CoAlF6 (R-3) / DFT (PBEsol) / incompressibility 33 GPa